Simulation summary

At the PBE level, a 2D form of BiSbTe3 shows an ionization potential of 5.2 eV.
According to PBE+D3(BJ), a sheet of Hf4Se3S5 (Cm) (2 layers) has an ionization potential of 5.9 eV.